Computed values

We ran r2SCAN meta-GGA on YSc4Pd5 (P4/mmm) and found that its ρλ along the worst axis is 25.3 ×10⁻¹⁶ Ω m².